Calculations on neutral antisite gold on the titanium sublattice (13-fold site) in tetragonal Ti4MnAu3 (space group P4/mmm) (32-atom supercell) with DFT (PBEsol) yield a mean outward shift of the defect site's first shell of neighbours of 0.038 Å and a largest shift of a host atom of 0.102 Å.
With DFT (r2SCAN), we obtain for a neutral boron vacancy defect in tetragonal magnesium boronitride (Mg3BN3) (space group P4/mmm) (56-atom supercell) a mean outward shift of the defect site's first shell of neighbours of 0.295 Å and a largest shift of a host atom of 0.295 Å.
Calculations on a neutral Ag vacancy in NiAgCu5 (space group I4mm) (35-atom cell) with DFT (r2SCAN) yield a mean outward shift of the defect site's first shell of neighbours of -0.071 Å and a largest shift of a host atom of 0.224 Å.
With DFT (r2SCAN), we obtain for a neutral Al-on-Ge antisite in FeAlGe (space group I4mm) (27-atom cell) a mean outward shift of the defect site's first shell of neighbours of 0.012 Å and a largest shift of a host atom of 0.053 Å.